r2SCAN+rVV10 on rev-vdW-DF2 geometries gives an ordered monolayer of the sulfonic acid C6H6O3S (R-SO3H → RSO3* + ½ H2, R = phenyl) on bare Ni(111) (remark: not checked against measurements; a small difference, which magnifies errors) a reaction energy per additional molecule as coverage goes from 3.21 to 3.85 nm⁻² (negative if favourable) of -2.0 eV and a reaction energy per additional molecule as coverage goes from 3.85 to 4.81 nm⁻² (negative if favourable) of -2.2 eV.

r2SCAN predicts that an O atom (bonded to 3 Ga at 1.88 to 2.08 Å) in amorphous In-Ga-O with In:Ga = 1:5 (pristine structure from quench run 5) (remark: such values missed their lab check; a learned potential made the glass) has an electric quadrupole coupling constant C_Q of the O-17 nucleus of 4.25 MHz and an asymmetry parameter η of the electric field gradient tensor of 0.43.

HSE06 ΔSCF on r2SCAN+rVV10 geometries predicts that a C atom (in a molecule with no bond to the surface; bonded to H and 2 N; C-N 1.32 to 1.34 Å) of intact adsorbed 1,2,4-triazole on dimerized Si(100) (2×1) fully covered by OH/H pairs, one per dimer, with the OH groups in line along one side of the row (0.85 nm⁻² coverage) (remark: the surface is metastable, as it has a lower form) has a C 1s binding energy (referenced to the vacuum level of the adsorbate-free surface, calibrated to one measured line) of 291.55 eV.

CCSD(T) with measured sublimation enthalpies and rev-vdW-DF2's formation energy of the solid gives the reaction 2 NiCp2(g) + 3 AlI3(g) + 13/2 H2(g) → Ni2Al3(s) + 4 CpH(g) + 9 HI(g) an enthalpy of reaction at 298 K of 5.14 eV.

r2SCAN ΔSCF on HSE06 geometries predicts that a Ga atom (bonded to 3 N at 1.95 to 1.97 Å and 1 O at 1.96 Å; 5.3 Å from the defect's centre; 0.8 Å into the GaN from the interface at the Ga face (0001) of GaN) at a Ga vacancy (charge 0; spin moment 3 μB; 6.1 Å into the GaN from the interface at the Ga face (0001) of GaN) in a stack of Al2O3 on GaN(0001) (remark: atoms' shifts narrowly missed their lab check; one small model of the interface; the glass has partly ordered; the mean of any spin-split line) has a Ga 2p core-level shift (CLS) referenced to the same atom in the defect-free cell of -0.07 eV.

RPBE//r2SCAN+rVV10 predicts that the etch step *OH + *OH → *O + H2O(g) (H2O forming from OH and a neighbouring OH; once the site has reacted with 2 HF) on clean (1-102) face of α-phase Al2O3 (cell area 1.22 nm²) (remark: not checked against measurements; the initial surface may have a lower form) has a reaction barrier of 1.34 eV.

rev-vdW-DF2//r2SCAN+rVV10 gives the etch step HBr(g) → Br (on 1 Ti) + H (on 1 O), with the surface's Ti-O parted (HBr splitting its H-Br bond, starting over Ti and O) on pristine anatase TiO2(001) (1.28 nm² supercell) (remark: not checked against measurements; the surface is metastable, as it has a lower form) a reaction energy with the separated reactants as the zero of energy of -2.02 eV.

r2SCAN gives a Zn atom (bonded to 4 O; 2.58 Å from the defect) at interstitial H (charge -1; as a hydroxyl; nearest metals Ga at 2.3 Å, Zn at 2.4 Å, Zn at 2.6 Å, Zn at 2.7 Å and Zn at 2.9 Å) in amorphous Ga-Zn-O with Ga:Zn = 1:1 (remark: not checked against measurements; a learned potential made the glass; metals trap two of the electrons; without the cell's charged background, about 0.2 eV higher per unit of positive charge; with the core hole its sign may differ) an initial-state chemical shift of the Zn 1s binding energy from its mean in the defect-free film of -0.15 eV and a Zn 1s BE shift (initial state only, same atom, defective minus pristine) of -0.07 eV.